Computed values

Compound & System & Method & Remark & Result \\
\hline
reaction AlH3(N(CH3)3)* → AlH3* + N(CH3)3* on Al-terminated θ-CuAl2(001) precovered with 6.2 I per nm² & 1.46 nm² cell & harmonic transition-state theory on rev-vdW-DF2 & this method missed its lab check on clean surfaces' barriers; the layer rearranges into a higher form than its reference, and a lower one may exist; the surface itself rearranges; no saddle, and the path may rise further; may be too fast, as any rise to the separated fragments isn't counted & base-10 logarithm of the forward reaction rate constant in s⁻¹ at 200 °C 4.3; base-10 logarithm of the forward reaction rate constant in s⁻¹ at 300 °C 6.0; base-10 logarithm of the forward reaction rate constant in s⁻¹ at 400 °C 7.2 \\
surface reaction CHC(ads) + O(ads) → C2(ads) + OH(ads) on Ir(100) & - & harmonic transition-state theory on optB88-vdW//rev-vdW-DF2 & the same calculation in rev-vdW-DF2 missed its lab check on barriers & log10 k_fwd (s⁻¹ per site, unit coverages) at 200 °C 0.7; log10 k_fwd (s⁻¹ per site, unit coverages) at 300 °C 2.9; log10 k_fwd (s⁻¹ per site, unit coverages) at 400 °C 4.4; log10(k_rev/s⁻¹) at 300 °C, per site at unit coverages 9.0 \\
the reaction SiH4* → SiH3* + H* on Si-terminated tetragonal MoSi2(112) precovered with 6.5 Br per nm² & 1.24 nm² cell & harmonic transition-state theory on r2SCAN+rVV10//rev-vdW-DF2 & the same calculation in rev-vdW-DF2 missed its lab check on clean surfaces' barriers; the surface itself rearranges; the layer has a lower arrangement that the search missed; the layer rearranges into a higher form than its reference, and a lower one may exist & base-10 logarithm of the forward reaction rate constant in s⁻¹ at 200 °C 6.2; base-10 logarithm of the forward reaction rate constant in s⁻¹ at 300 °C 7.0; base-10 logarithm of the forward reaction rate constant in s⁻¹ at 400 °C 7.7 \\
splitting of surface-bound CH2C into surface-bound CHC and one hydrogen adatom on the nickel/silicon-terminated (010) face of NiSi (b the shortest axis, c the longest) & - & harmonic transition-state theory on optB88-vdW//rev-vdW-DF2 & the same calculation in rev-vdW-DF2 missed its lab check on barriers & base-10 logarithm of the forward reaction rate constant in s⁻¹ at 200 °C -0.7; base-10 logarithm of the forward reaction rate constant in s⁻¹ at 300 °C 1.8; base-10 logarithm of the forward reaction rate constant in s⁻¹ at 400 °C 3.5; log10(k_rev/s⁻¹) at 300 °C, per site at unit coverages 6.8 \\